According to PBEsol, MgGeN2 in No. 166 has an a of 2.965 Å, a c lattice constant of 14.93 Å, a crystal density of 5.476 g/cm^3, an average nearest-neighbour interatomic distance of 2.080 Å, a smallest first-neighbour distance of germanium of 2.040 Å and a longest Ge bond length in the first coordination shell of 2.040 Å. In experiments on MgGeN2 (Pna21), the density is 4.41 g/cm³ (X-ray density, X-ray powder diffraction).
According to PBEsol, rhombohedral LaAlO3 in R-3c has an a of 5.353 Å, a c lattice constant of 13.04 Å, a crystal density of 6.583 g/cm^3 and an average nearest-neighbour interatomic distance of 2.016 Å. In experiments on LaAlO3 (R-3c), a = 3.792 Å (pseudocubic, 298 K, pseudocubic cell) and the density is 6.51 g/cm³ (rhombohedral perovskite).
According to PBEsol, fluorite-type SrCl2 in Fm-3m (at 4.5 GPa) has an a of 6.699 Å, a crystal density of 3.502 g/cm^3, an average nearest-neighbour interatomic distance of 2.901 Å, a smallest first-neighbour distance of strontium of 2.901 Å, a longest Sr bond length in the first coordination shell of 2.901 Å and a ΔV/V_0 of -9.047 %. In experiments on SrCl2 (C1 (fluorite or antifluorite type), Fm-3m) at ambient pressure, a = 6.98 Å. In experiments on SrCl2 (cubic, Fm-3m) at ambient pressure, the density is 3.052 g/cm³ (298 K).
According to r2SCAN, B2NAs in No. 115 (under uniaxial strain of -1.5% in the [110] direction) has an a of 2.973 Å, a c lattice constant of 4.291 Å, a crystal density of 4.839 g/cm^3, an average nearest-neighbour interatomic distance of 1.777 Å, a smallest first-neighbour distance of arsenic of 1.973 Å and a longest As bond length in the first coordination shell of 1.973 Å.